| Crystal | Symmetry | System | Theory | Result |
|---|---|---|---|---|
| ZrN | P6₃/mmc | B_N, +0.8% (0001) epitaxial strain, dopant fraction 1/18 | PET-MAD-S 1.6 (machine-learned potential) | substitution energy 3.03 eV |
| fcc Cu | - | (311) slab, d_slab = 4.3 Å | DFT-LDA | electronic DOS in a window of about ±0.2 eV centered on the Fermi energy 0.347 states/eV per atom |